Computed values

Ba2O6PbZr [Fm-3m], neutral Pb-on-Ba antisite defect, supercell size: 40 atoms by rev-vdW-DF2 -> theoretical widest gap near the Fermi level 2.343 eV, theoretical gap between filled and empty levels 2.343 eV
Mo2AsP [Pmn21], (100) surface, 8.3 Å film by MACE-MPA-0 (machine-learned potential) -> surface energy 1.80 J/m²
Pb2SnSe3 [Immm], (100) surface, 10.7 Å film by r2SCAN+rVV10 (remark: doubtful: it includes the strain energy of another functional's geometry) -> surface energy 0.60 J/m²
BiSbSeS2 [R3m] by PET-OMat-S+D3(BJ) (machine-learned potential) -> bulk modulus 35 GPa
B8NbTa4Ti2V [C2/m] by DFT (PBEsol) -> mean distance from V to its 6 nearest neighbours 2.201 Å, mean distance from Nb to its 6 nearest neighbours 2.254 Å
AlInPSb [Pmm2], neutral Al-on-In antisite defect, pure-element reservoirs, 32-atom supercell by r2SCAN meta-GGA -> formation energy -0.33 eV
AlInLi2Te4 [I-4] by MACE-MPA-0 (machine-learned potential) -> volume 32.0 Å³ per atom
Al4SSe2Te [P3m1], Br-on-Se substitution (site 2 of 2), 1 out of 8 by PBE+D3(BJ) -> substitution energy 0.68 eV
wurtzite ZnS [P63mc], (10-10) surface, 13.1 Å film by DFT (PBEsol) -> mean distance to the nearest neighbour 2.278 Å, distance between the film's outermost nuclei 11.27 Å, shortest distance between two atoms 2.198 Å
zinc-blende CuCl [F-43m], (110) surface, 11.2 Å film by HSE06 hybrid DFT -> ionization energy 6.63 eV
Chevrel-phase BaMo6S8 by DFT (PBEsol) -> density of states within about 0.4 eV of the Fermi level 0.549 states/eV per atom
CSi5 [I-4m2], (100) facet, hydrogen-terminated film, 5.3 Å thick by PBE+D3 -> theoretical smallest direct gap 0.369 eV